DFT results

r2SCAN on r2SCAN+rVV10 geometries gives a surface As atom (bonded to H and 3 Ga; 0.4 Å below the adsorbate-free surface's top heavy atom) beside reacted HCl (split into Cl (on Ga) and H (on As)) on clean (110) surface of GaAs (surface coverage 0.74 nm⁻²) (remark: other products may be lower) a Bader charge of As (ground state) of -0.32 e and a Bader charge of As (with the core hole, counting its charge) of -0.41 e.